DFT results

dissociative electron capture by gaseous TaI₅ to give TaI₄⁻ and atomic iodine / r2SCAN-D4//ωB97X-D3(BJ) (remark: not checked against measurements) / thermochemical threshold energy at 0 K: -0.39 eV